DFT results

HSE06 hybrid DFT predicts that a (110)-oriented CuNi3 surface [P4/mmm] (film thickness 8.7 Å) (remark: doubtful: it includes the strain energy of another functional's geometry) has an E_surf of 0.80 J/m2.